PBEsol on r2SCAN+rVV10 geometries run on a free-standing (111) film of 6 cation layers cut from polar orthorhombic (Pca21) HfO2, polar axis c, with 1 × (OH⁻ added on the positive face and H⁺ added on the negative face), doped with 1 Si for Hf per 45 Å² cell, dopants in the outermost cation layer at the polarization's positive face (remark: the same calculation in r2SCAN+rVV10 missed its lab check) finished: segregation energy from the film's middle (negative if favorable) = -1.163 eV per Si